Calculated properties

According to CCSD(T)//ωB97X-D3(BJ), the electron-attachment-induced cleavage of vapor-phase ZrOBr2 into neutral ZrOBr and the atomic bromine anion (remark: not checked against measurements) has a thermochemical threshold energy at 0 K of 1.16 eV.